r²SCAN on r²SCAN+rVV10 geometries predicts that a vacuum-separated Hf$_{0.5}$Zr$_{0.5}$O$_{2}$ (001) slab containing 6 cation planes and constructed from the non-centrosymmetric orthorhombic structure (space group Pca2_1) (polar axis ∥ c, alternating Hf/Zr planes, 1 HCl added per face per 26 Å², +/− faces from as-cut P) (remark: not checked against measurements; the film left that phase as it relaxed, and what it became depends on the search; rough, as the bare film leaves this phase) has an energy of adsorption on the initially bare film, per HCl (negative when energetically favoured) of -1.909 eV.
LDA on r²SCAN+rVV10 geometries predicts that a free-standing (101) film of 8 cation layers cut from polar orthorhombic (Pca21) HfO2 (polar axis c, with 1 H2O taken up on each face and 1 × (H⁺ taken off on the positive face and H⁺ added on the negative face) per 36 Å² cell) (remark: not checked against measurements; the bare film is only metastable) has a change in total energy per cell when the adsorbate-free film takes up H$_{2}$O (negative if stabilizing) of -5.732 eV.
r²SCAN+rVV10 gives a free-standing (112) film of 8 cation layers cut from tetragonal (P42/nmc) ZrO2 (indexed on a 3.6 × 3.6 × 5.2 Å cell, with 1 HCl taken up on each face per 37 Å² cell) (remark: not checked against measurements; the bare film is only metastable; it may have no barrier to the lower form; only metastable) an energy of adsorption on the initially bare film, per HCl (negative when energetically favoured) of -2.589 eV.